First-principles data

Ga2AlB2Sb5 [No. 160] by HISS => computed smallest direct gap 0.469 eV, hole mass (harmonic mean over directions) 0.168 m_e
Rb2Ga2SiGe [P-6m2], +2% biaxial strain in the (0001) plane by HSE06 hybrid DFT => computed smallest direct gap 0.606 eV, energy relative to the unstrained cell 8.962 meV/atom, mean in-plane stress, positive in tension 2.283 GPa